Calculated properties

When interstitial P in rocksalt MgO (defect charge -1, conc. 1E20 cm-3, temp. 300 K, relaxation-time approx., w/o free-carrier scattering) is calculated with PBEsol (partly with r²SCAN force constants) + T-matrix and Boltzmann transport (remark: the same calculation in r2SCAN missed its lab check on dopants that give free carriers; the defect's scattering is probably a little low), the phonon frequency at 50% thermal conductivity accumulation is 5.9 THz and the cutoff phonon mean free path for 50% accumulation of κ_lat is 21 nm. We ran HSE06 (partly with r²SCAN force constants) + T-matrix and Boltzmann transport on Ta on Al's site in zinc-blende AlP (F-43m) (charge +2, no free-carrier scattering, 1e20 defects/cm³, 300 K, relaxation-time approximation) (remark: the same calculation in r2SCAN missed its lab check on dopants that give free carriers; the defect's scattering is probably a little low; from a small supercell, whose images affect the defect strongly) and found that its phonon frequency at 50% thermal conductivity accumulation is 3.7 THz and its cutoff phonon mean free path for 50% accumulation of κ_lat is 55 nm. We ran r²SCAN + T-matrix and Boltzmann transport on a substitutional Sc impurity at the Al site in sapphire (Al2O3) (defect charge -1, spin moment 1 μB, 1×10²⁰ defects per cm³, 300 K, BTE-RTA, phonon-electron scattering not included) (remark: this method missed its lab check on dopants that give free carriers; the defect's scattering is probably a little low; leaves out scattering by the defect's spin or reorientation) and found that its phonon frequency at 50% thermal conductivity accumulation is 4.3 THz and its cutoff phonon mean free path for 50% accumulation of κ_lat is 58 nm. We ran r²SCAN + T-matrix and Boltzmann transport on interstitial Fe in hexagonal GaN (within the relaxation time approximation at 300 K, 1 × 10^20 defects per cm^3, each with charge +1 and 3 unpaired electrons, no scattering by free carriers) (remark: this method missed its lab check on dopants that give free carriers; the defect's scattering is probably a little low; leaves out scattering by the defect's spin or reorientation) and found that its phonon frequency at 50% thermal conductivity accumulation is 2.0 THz and its cutoff phonon mean free path for 50% accumulation of κ_lat is 770 nm.